Simulation summary

La2NiGa10 (space group I4/mmm), +3% biaxial strain in the (100) plane / DFT-PBEsol / density of states within about 0.4 eV of the Fermi level 0.295 states/eV per atom / mean in-plane stress, positive in tension 3.577 GPa
TiVO4 (space group I41md), +1% uniaxial strain along [100] / MGGAC / density of states within about 0.4 eV of the Fermi level 0.179 states/eV per atom / spin polarisation near the Fermi level 99.92 % / largest spin moment on one atom 1.100 μB
Sn4Mn3PdY2 (space group P-4m2, tetragonal) / HSE12 / density of states within about 0.2 eV of the Fermi level 0.263 states/eV per atom / spin polarisation near the Fermi level -30.44 % / largest spin moment on one atom 4.557 μB
Hg4Pb3STe6 (space group R3m, rhombohedral) / DFT (r2SCAN) / formation energy -0.23 eV/atom
Ag2Mn3 (space group I4/mmm, tetragonal) / hybrid DFT (HSE06) / lowest optical phonon at the zone centre (negative if imaginary) 73.65 cm⁻¹
In2AlSbAs2 (space group P-3m1) / PET-OMAD-S (machine-learned potential) / volume 22.6 Å³/atom
Co2FeTa2 (space group Immm, orthorhombic) / EAM (force field) (remark: doubtful: it relaxed to a cell whose proportions differ from the given one's by over 8%) / lowest optical phonon at the zone centre (negative if imaginary) 45.60 cm⁻¹
Ga2MgGeN4 (space group Pmm2, orthorhombic) / DFT (LDA) / computed band gap 1.02 eV